DFT results

HSE06 run on ordered Mg₀.₅Cd₀.₅Te (P3m1) finished: calculated band gap Eg = 2.12 eV
revPBE run on Pt₉Ga₂Sn (P3̄m1) (remark: doubtful: it includes the strain energy of another functional's geometry) finished: Pt₃Ga–Pt₃Sn mixing energy (Pm3̄m endmembers as reference) = -0.784 meV atom⁻¹
PBE run on Bi₂Te₂Se, neutral Bi_Te defect in a sheet, 35-site supercell finished: total spin magnetic moment of the cell = 0.999 μB, maximum atom-resolved spin moment = 0.091 μB
PET-OMAD-S (machine-learned potential) run on WMoTe₂Se₂, sheet finished: mixing enthalpy ΔH_mix with respect to WMoTe₄ and WMoSe₄ in the same 2D structure = -49.48 meV atom⁻¹
PBE run on Ti2ZnSn (Pmmm) finished: N(E) within ~0.2 eV of EF = 0.766 states/eV per atom
PET-OMat-S (machine-learned potential) run on CuP₂ (P2₁/c), neutral P_Cu defect, 24-atom host supercell, P-rich regime finished: energy of formation = 1.96 eV
PBE run on GaAlO₃ (R32), neutral V_Al defect, 40-site supercell finished: total spin magnetic moment of the cell = 3 μB, maximum atom-resolved spin moment = 0.437 μB
PBEsol run on Pd4S (P-421c), (001) surface, 8.3 Å film finished: N(E) within ~0.2 eV of EF = 0.644 states/eV per atom
PBEsol run on (1 0 0)-oriented Nb₂Mo₃ surface (C2/m), film thickness 6.5 Å finished: N(E) within ~0.2 eV of EF = 1.194 states/eV per atom
LDA run on (112̄0)-oriented In₂Ga₃As₄Sb surface (R3m), film thickness 6.3 Å finished: conduction band minimum below the vacuum level = 4.69 eV
PBEsol run on (101̄0)-oriented hcp Ru surface (P6₃/mmc), film thickness 7.1 Å (remark: doubtful: it includes the strain energy of another functional's geometry) finished: specific surface energy = 3.34 J m⁻²
Stillinger-Weber (force field) run on Cd₃HgZnTe₅ (R3m) (remark: without LO-TO splitting) finished: highest Γ-point phonon frequency = 261 1/cm
r2SCAN run on (1 1 0)-oriented cubic InN surface, film thickness 10.6 Å finished: specific surface energy = 1.53 J m⁻²
TPSS run on Mg₂Cd₂HgTe₅ (R3m), Sb_Cd defect (site 1 of 2), 16.7% Sb doping (remark: doubtful: the moment doesn't fit the electron count, so bands are partly filled on this k-mesh) finished: total spin magnetic moment of the cell = 0.778 μB, maximum atom-resolved spin moment = 0.182 μB
r2SCAN run on (101̄0)-oriented RuCu₂Al₆ surface (P3̄m1), film thickness 7.1 Å finished: N(E) within ~0.2 eV of EF = 0.447 states/eV per atom
r2SCAN run on lacunar spinel Mo₄GaSe₈ finished: maximum atom-resolved spin moment = 0.182 μB